Compound; Symmetry; Case; Method; Remark; Result
SrRu2O6; P-31m; (10-11) surface plane, 13.5-Å-thick slab; r²SCAN; -; specific surface energy 0.63 J/m2
K3Cd3OCl8; P1; mid pair; TASK; -; "total spin magnetic moment of the cell 2 Bohr magnetons; maximum site-projected spin moment 0.804 Bohr magnetons"
Li3PS2O2; Fmm2; -; HSE06; doubtful: it includes the strain energy of another functional's geometry; formation energy referenced to the I-42m phases of Li3PO4 and Li3PS4 92.75 meV atom⁻¹
PdCoSb4; P2_1/c; -; rVV10; -; heat of formation -0.14 eV per atom
Fe2CoPtNi2; P4mm; (110) surface, 3.6 Å film; HSE06; -; workfunction 4.51 eV
vacancy-ordered double perovskite Rb2SnBr6; Fm-3m; -; r²SCAN; -; theoretical bandgap energy 1.68 eV
LaRh6Se8; R-3; neutral interstitial carbon atom, 30-atom supercell, elemental reference states; r²SCAN; -; defect formation enthalpy ΔH_f 2.55 eV
BaLa2PdO5; P4/mbm; -; TPSSh; -; "theoretical width of the largest electronic gap close to E_F 3.683 eV; theoretical energy gap between occupied and unoccupied states 3.683 eV"
W2Si; P-31m; -; r²SCAN; doubtful: two programs disagree under PBEsol; extinction coefficient at 589 nm 2.335
Mg2La3In; P4/mmm; (110) surface plane, 8.3-Å-thick slab; r²SCAN; -; "average distance from each atom to its closest neighbor 3.351 angstrom; film thickness measured between the outermost atomic centers 5.588 angstrom; minimum atomic pair distance r_min 3.295 angstrom"
Ti4ZnGeC2; P-6m2; (11-20) surface plane, 7.6-Å-thick slab; GAM; doubtful: it includes the strain energy of another functional's geometry; specific surface energy 2.32 J/m2
LuLi5; C2/m; -; SOGGA; -; mean atomic volume 21.0 Å3/atom
MoP2; Cmc2_1; arsenic replacing phosphorus (5-fold site), As doping level: 6.25%; HSE06; -; N(E) within ~0.4 eV of E_F 0.120 states/eV per atom
NbPt2Se3Te3; Cm; -; r2SCAN+rVV10; -; heat of formation -0.43 eV per atom
Zr2TaTe6; C2/m; sheet, 1 layer; LDA; -; theoretical bandgap energy 0.00 eV
InGa2Al5N8; C222; -; N12; -; median photon energy of the optical transitions 7.789 eV